At the rev-vdW-DF2 level, GeC2O4 (space group C2/c) (remark: doubtful: it includes the strain energy of another functional's geometry) shows an E_f of -1.20 eV per atom.

At the GFN1-xTB (tight binding) level, W2Mo2S7Se (space group P3m1) (remark: doubtful: it relaxed to a cell whose proportions differ from the given one's by over 8%) shows a volume of 17.5 Å3/atom.

According to BEEF-vdW, NbInSn (space group Cmcm) has an electronic density of states near the Fermi level (within about 0.2 eV) of 0.416 states/eV per atom.

According to DD-r²SCANH, ordered AlP0.4As0.6 (space group I-4m2) has a theoretical E_gap of 2.38 eV.